| Formula | Functional | Remark | Bi_Cu–V_Cu pair migration barrier along [1$\bar{1}$0] [eV] | Bi_Cu–V_Cu pair migration barrier along [33$\bar{2}$] [eV] |
|---|---|---|---|---|
| Bi diffusion along the Σ11 (113)[1$\bar{1}$0] symmetric tilt grain boundary in fcc Cu | r²SCAN | this method missed its lab check | 1.21 | 1.42 |